First-principles data

TS1 of aqueous Si-N scission by HF₂⁻ (silicon nitride modeled as the cluster Si(NH₂)₂(OH)-N(SiH₃)₂), 3 further explicit waters, etchant at 1 mol/L, associative path; at this point: Si-F forms / B3LYP-D4/C-PCM / Si-N distance (bond to the leaving group) 1.744 Å / magnitude of the imaginary frequency 131 cm-1 / Si-F distance (forming bond) 2.362 Å / angle between the forming bond and the bond to the leaving group 175 degrees
isolated Co adatom on Pt(111), not reacted with the substrate / RPBE (remark: the same calculation in r2SCAN+rVV10 missed its lab check) / binding energy against the free atom (positive if bound) 3.41 eV
amorphous In-Ga mixed oxide with a molar In-to-Ga ratio of 3:1, In atom (bonded to 6 O; 2.62 Å from the defect) at interstitial H (charge -1; as a hydroxyl; nearest metals In at 2.6 Å, In at 2.6 Å, In at 2.6 Å, In at 2.8 Å and In at 3.1 Å) / HSE06 on r2SCAN geometries (remark: such values missed their lab check, which had only other elements; a learned potential made the glass; it may ionize in a larger cell; metals trap two of the electrons, and in HSE06 such forms are almost never as stable as charge +1; includes a lasting rearrangement of the glass) / quadrupole coupling C_Q of ¹¹⁵In -155 MHz
bare GaN(10-10), etch step CH3F(g) → CH3 (on 1 N) + F (on 1 Ga) (CH3F breaking its C-F bond), 0.99 nm² cell / r2SCAN+rVV10 / zero-point correction to the activation barrier (from the adsorbed state) -0.07 eV / zero-point correction to the transition-state energy (relative to the separated reactants) -0.03 eV / zero-point correction to the adsorption energy before reaction 0.04 eV / zero-point correction to the reaction energy (from the separated reactants to the product) 0.05 eV
gas-phase dissociative attachment (e + Nb(NH₂)₅ → NH₂⁻ + Nb(NH₂)₄) / B2GP-PLYP-D3(BJ)//ωB97X-D3(BJ) (remark: not checked against measurements) / thermochemical threshold energy at 0 K 2.19 eV
non-crystalline In–Ga–Zn oxide with [In]:[Ga]:[Zn] = 2:1:2, O atom (bonded to 2 In and 1 Ga; to 2 In, 1 Ga and 1 Zn without the defect; 2.61 Å from the defect) at an O vacancy (charge 0; the missing O was bonded to 1 In, 1 Ga and 1 Zn; nearest metals Zn at 1.7 Å, In at 1.8 Å, Ga at 2.4 Å, Zn at 2.9 Å and In at 3.2 Å) / LAK on r2SCAN geometries (remark: such values missed their lab check; a learned potential made the glass) / quadrupole coupling C_Q of ¹⁷O 2.41 MHz
ferroelectric lithium metatantalate, Cᵢ center / DFT (r2SCAN) (remark: the spin is unsure; a lower state may be missing) / unpaired electrons (charge +4) 0.0 / unpaired electrons (charge +2) 0.0 / unpaired electrons (charge 0) 0.0 / unpaired electrons (charge -1) 1 / unpaired electrons (charge -2) 0.0 / local moment on the C atom (charge -1, in its PAW sphere) 0.25 μB
SiBCN (amorphous, 8 at% H, model formula Si₂₈B₂₄N₅₄C₈H₁₀), reaction B-N + NH3 → B-NH2 + H-N of one molecule with one B-N bond, at one 1.46 Å bond picked for a low transition state, with the attacked B bonded to 1 N and 2 C, and the leaving N to 1 B and 2 Si at angles of 98° and 130° to the bond, at the transition state / r2SCAN+rVV10 (remark: the glass is a bond-switching model; the attacked bond doesn't fully break) / Bader charge of the attacked B 1.92 e / Bader charge of the leaving N -2.16 e / Bader charge of the molecule's N -1.56 e / Bader charge of the transferred H 0.50 e
β-Si₃N₄(0001) surface terminated with 6.0 NH₂ and 6.0 NH per nm², band of the antisymmetric Si-N stretch of N bonded to Hf and two Si (one mode per cell) at the reacting site after the step N-HfCl3* + NH3 → N-HfCl2(NH2)* + HCl (earlier: HfCl4 binds at N-H and loses Cl as HCl), cell area 1.5 nm² / r2SCAN+rVV10 (remark: such values missed their lab check in r2SCAN+rVV10; the product may have lower forms) / harmonic wavenumber 1065 cm-1 / harmonic wavenumber with D in place of H 1064 cm-1
thermal ALD of Mo on Mo(110) from Mo(C6H6)(CO)3, then N2H4, doses: 10 Pa for 2 s then 100 Pa for 10 s, with 5 s purges / a mean-field microkinetic model on optB88-vdW//rev-vdW-DF2 (worse than guessing on published processes) (remark: this model missed its lab check; the model has no sink for the precursor's carbon, so any that stays limits growth; saturation is unsure, as dense layers rebuild the surface; no growth of Mo, with solid MoN favoured; that may be false, as this functional puts deposition too far uphill; not yet steady; the lack of growth may be false, as a ligand can't leave in the model) / net Mo growth per cycle (100 °C) 0.00 atoms/nm²
the gas-phase dissociative electron attachment e⁻ + SiCl → Si + Cl⁻ / CCSD(T)//ωB97X-D3(BJ) (remark: not checked against measurements) / thermochemical threshold energy at 0 K 0.80 eV
Si–O bond cleavage in Si(OH)₃-OSiH₃ (SiO₂ cluster model) by two HF molecules in aqueous solution, 3 extra explicit H2O, [preassociated etchant] = 1 M, associative mechanism / ωB97M-V/SMD//B3LYP-D4 (remark: this method missed its lab check; the change with temperature is unreliable) / Gibbs energy barrier at 80 °C (largest rise from the reactants or any minimum reached first) 68.7 kJ/mol / log10 of the Eyring rate per bond in s⁻¹ (80 °C, 1 mol/L of preassociated etchant) 2.7
first reaction intermediate formed when the HF₂⁻ ion cleaves the Ge-Sn bond of GeH₃-SnH₃ (a model cluster for GeSn) in aqueous solution, 3 further explicit waters, etchant at 1 mol/L, direct path with no adduct; at this point: with the bond broken and a new group on the center / ωB97M-V/SMD//B3LYP-D4 / Ge-Sn Wiberg bond order (bond to the leaving group) 0.14 / intrinsic atomic orbital charge on the central Ge 0.69 e / intrinsic atomic orbital charge on the leaving Sn 0.09 e / Ge-F Wiberg bond order (new bond) 0.34
SiH3SiH adsorbed on Si/Ti-terminated C54-TiSi2(131) (axes a < b < c) / RPBE//rev-vdW-DF2 (remark: the same calculation in rev-vdW-DF2 missed its lab check; an adsorbate has partly split) / formation energy (against SiH4(g) and H2(g)) -0.91 eV
tetragonal (P42/nmc) phase of HfO₂ doped with Fe on 18.8% of cation sites, with 4.69% of the O sites vacant for charge compensation, stress-free, Hf₂₆Fe₆O₆₁ SQS supercell, one configuration / r2SCAN+rVV10 (remark: this method missed its lab check; the tetragonal cell is distorted, and is tetragonal only on average) / mean static permittivity (at fixed strain) 29.0 / lowest principal static permittivity (at fixed strain) 22.4 / middle principal static permittivity (at fixed strain) 29.3 / highest principal static permittivity (at fixed strain) 35.3
elemental silicon (Si), Oᵢ–Cᵢ pair, charge +1, spin 1/2, about Cs symmetry, nucleus: Si with 4 Si at 2.32 to 2.36 Å, 3.42 Å from the atom with the most spin, mean of 2 alike / DD-PBE0 on HSE06 geometries (remark: sensitive to the k-mesh) / net spin on the atom (in its Voronoi cell) 0.039 electrons
SiO₂(101) (α-cristobalite) with 4.9 F nm⁻², ligand transfer F* + SOCl2 → Cl* + SOFCl, which hands Cl to a top Si atom (originally bonded to 3 O and 1 F), 1.63 nm² surface cell / HSE06-D3(BJ)//r2SCAN+rVV10 (remark: not checked against measurements) / adsorption energy before reaction (negative if bound) -0.37 eV / reaction energy (from the separated reactants to the separated products) 0.40 eV / reaction energy (from the separated reactants to the adsorbed products, before desorption) 0.20 eV / desorption energy of the gaseous product 0.20 eV
thermal ALD of PtSi on Si-terminated PtSi(011) (axes b < a < c) from Pt(CH3)2(cod), then SiH3Cl, doses: 10 Pa for 2 s then 100 Pa for 10 s, with 5 s purges, cod: 1,5-cyclooctadiene / a mean-field microkinetic model on RPBE//rev-vdW-DF2 (worse than guessing on published processes) (remark: this model missed its lab check; growth from the precursor alone may be false; the model has no sink for the precursor's carbon, so any that stays limits growth; some by-products' volatility is assumed; saturation is unsure, as dense layers rebuild the surface; no growth of PtSi, with solid C favoured; that may be false, as this functional puts deposition too far uphill) / net Pt growth per cycle (400 °C) 0.00 atoms/nm² / net Si growth per cycle (400 °C) 0.00 atoms/nm²
HNEtMe adsorbed on Si0.5Ge0.5(100)-(2×1), with one H on each dimer atom, molecular adsorption, coverage 0.82 nm⁻² / ωB97M-V//r2SCAN+rVV10 (remark: not checked against measurements; one random arrangement of the alloy) / adsorption energy (negative if bound) -0.42 eV
Rh4/Ta(110), most stable structure located, not reacted with the substrate / RPBE (remark: the same calculation in r2SCAN+rVV10 missed its lab check) / binding energy per atom against isolated adatoms (positive if bound) -0.09 eV / energy to detach one atom as an isolated adatom -0.07 eV / energy per atom relative to the bulk metal -1.08 eV / binding energy per atom against free atoms (positive if bound) 6.07 eV / energy to split into adsorbed clusters of 2 and 2 atoms 0.06 eV
a 5-atom Cu cluster on Ti(0001), lowest flat-lying form / DFT-PBEsol (remark: the program warned about an electronic state; the slab's magnetism may be an artefact) / shortest Cu-Cu distance within the cluster 2.54 Å / shortest distance to a surface Ti atom 2.38 Å / net Hirshfeld spin moment on the cluster 0.0 μB / adhesion energy against the free cluster frozen in this shape (positive if bound) 13.21 eV
Cu₂O(100) with 5.6 bridging OH/nm² (model of native copper oxide), reaction O-H* + HfCl4 → O-HfCl3* + HCl at a full inhibitor layer of butylphosphonic acid (bound by BuPO3H2 + OH* → PC4H10O3* + H2O; 5.6 per nm²), less one molecule per cell,, 10 Pa gas pressure, 1.43 nm² cell / transition-state theory on HSE06-D3(BJ)//r2SCAN+rVV10 (remark: not checked against measurements; from a constrained structure, not a true saddle; the reference layer relaxed to a lower form; the true top may be higher; with estimated vibrations) / Arrhenius activation energy of the reaction from the adsorbed state (250 °C) 1.21 eV / log10 of the rate constant of the reaction from the adsorbed state in s⁻¹ (250 °C) 0.9 / log10 of the reaction probability per collision (250 °C) -10.9
gas-phase dissociative electron attachment e⁻ + Me2SO2 → CH3SO2⁻ + CH3, parent molecule: dimethyl sulfone / ωB97M-V//ωB97X-D3(BJ) (remark: not checked against measurements) / thermochemical threshold energy at 0 K 0.55 eV
single Ti atom on free-standing ML 1H-WS₂ with a pair of nearest-neighbour vacant S columns / HSE06+rVV10 on r2SCAN+rVV10 geometries (remark: the same calculation in r2SCAN+rVV10 missed its lab check) / binding energy (at its deepest site, against the free atom, positive if bound) 5.04 eV / energy relative to the free atom (at the transition state for passing through) -2.09 eV / energy relative to an adatom on the pristine sheet (at its deepest site) -3.39 eV / energy relative to an adatom on the pristine sheet (at the transition state for passing through) -0.44 eV
hydroxylated m-ZrO₂(1̄11) with 4.5 bridging OH/nm², reaction Hf(OtBu)4 → Hf(OtBu)3* + OtBu* (Hf(OtBu)4 = tetrakis(tert-butoxo)hafnium), 10 Pa gas pressure, 1.33 nm² cell / transition-state theory on r2SCAN+rVV10 (remark: this method missed its lab check on sticking probabilities; a lower path may exist; crowded by its periodic images; includes a rearrangement of the surface; the saddle may be that of another motion; with estimated vibrations) / log10 of the prefactor of the reaction from the adsorbed state in s⁻¹ (250 °C) 13.5 / log10 of the rate constant of the reaction from the adsorbed state in s⁻¹ (250 °C) 3.7
dissociation of adsorbed HCOOH into adsorbed CHOH and O on Ru(0001) at an EtCp precoverage of 1.3 nm⁻², surface cell area 1.59 nm² / optB88-vdW//rev-vdW-DF2 (remark: the same calculation in rev-vdW-DF2 missed its lab check on clean surfaces' barriers; the clean surface's cell may differ in width) / energy of the transition state less that on the clean surface, both relative to the gas 0.05 eV
(20-23) twin boundary in WC-type WC / DFT (r2SCAN) / shortest C-C distance 1.58 Å / shortest C-W distance 2.06 Å / shortest W-W distance 2.54 Å
protonolysis reaction SiBr₄(g) + N₂H₄(g) → SiBr₃NHNH₂(g) + HBr(g) / ωB97M-V//ωB97X-D3(BJ) / Eckart tunneling factor at the highest transition state (100 °C) 1 / Eckart tunneling factor at the highest transition state (200 °C) 1 / Eckart tunneling factor at the highest transition state (300 °C) 1 / Eckart tunneling factor at the highest transition state (400 °C) 1
the gas-phase dissociative ionization e⁻ + Sn(nBu)Cl3 → SnCl3⁺ + nBu + 2 e⁻ / ωB97M-V//ωB97X-D3(BJ) (remark: not checked against measurements) / thermochemical threshold energy at 0 K 11.54 eV
BN/Ga₂Se₃ heterobilayer with polar α-In₂Se₃-type Ga₂Se₃, √7×√7 on √3×√3 cells, rotated by 11°, the polar layer strained to fit, the polar layer's dipole away from BN, which lies on its sixfold side / r2SCAN+rVV10 (remark: not checked against measurements) / interlayer binding energy 14.81 meV/Å² / interlayer spacing between the facing atomic planes 3.460 Å / electrostatic potential step (vacuum above minus below) -1.086 V / electron transfer from the polar layer to BN -6.39 ×10¹² cm⁻²
vacancy-compensated Mg-doped HfO₂ (monoclinic, P21/c) with 3.12% Mg on cation sites and 1.56% vacancies on O sites, polar-phase (001) in-plane lattice, ε∥ = -1%, this phase in its lowest-energy epitaxial orientation, single quasirandom Hf₃₁MgO₆₃ supercell / HSE06 on r2SCAN+rVV10 geometries (remark: not checked against measurements) / calculated band gap (counting any defect levels) 5.65 eV
gas-phase dissociative electron attachment e⁻ + ZnEt2(py) → ZnEt(py)⁻ (as loosely held pieces) + C2H5, py: pyridine / PBE0-D3(BJ)//ωB97X-D3(BJ) (remark: not checked against measurements) / thermochemical threshold energy at 0 K 2.05 eV